DFT results

PBE run on Sc2Co2Ni (Cmce) finished: E_f = -0.32 eV atom⁻¹
PBEsol run on InBN2 (R3) finished: E_f = -0.17 eV atom⁻¹
LDA run on MgGeO3 (P4mm) finished: E_f = -2.25 eV atom⁻¹; vs expt.: MgGeO3 (phase not stated): formation enthalpy = -1208.3 kJ/mol (298 K)
SevenNet-l3i5 (machine-learned potential) run on ordered KTa0.5Nb0.5O3 (P4/mmm) finished: E_f = -2.55 eV atom⁻¹
PET-OMat-S (machine-learned potential) run on MnFe2Ir4Ni5 (Pmmm) finished: E_f = -0.09 eV atom⁻¹
PBE+D3(BJ) run on ordered GaTe0.25Se0.5S0.25 (P3m1) finished: E_f = -0.50 eV atom⁻¹
PBE run on RbWP2F (P4/mmm) finished: E_f = -0.54 eV atom⁻¹
SevenNet-0 (machine-learned potential) run on Pt3B (Pnma) finished: E_f = -0.15 eV atom⁻¹
vdW-DF run on LaAlO3 (Imma) finished: E_f = -3.54 eV atom⁻¹; vs expt.: LaAlO3 (perovskite, R-3c): formation enthalpy = -1801.6 kJ/mol (298 K)
PBE run on SnSiN2O (Cc) finished: E_f = -0.90 eV atom⁻¹
r²SCAN run on Nb3W3PtAl (R3) finished: E_f = -0.18 eV atom⁻¹
SevenNet-0+D3(BJ) (machine-learned potential) run on HgZn2O3 (R3) finished: E_f = -1.03 eV atom⁻¹